First-principles data

| Crystal | Symmetry | Case | Functional | Remark | Result |
|---|---|---|---|---|---|
| tetragonal Ce2Pd4CuGa3 | P-4m2, no. 115 | - | DFT-PBEsol | - | calculated band-gap energy 0.00 eV |
| Bi2Te3 | C2/m | at 1 GPa | rev-vdW-DF2 | - | largest Bi–ligand distance in the first coordination shell 3.349 Å; volume change -3.378 % |
| tetragonal SrZn6 | P4/mmm, no. 123 | - | DFT-HSE06 | doubtful: it includes the strain energy of another functional's geometry | E_f 0.01 eV/atom |
| WMoSe4 | Cmm2 | - | DFT (LDA) | doubtful: it includes the strain energy of another functional's geometry | E_f -0.65 eV/atom |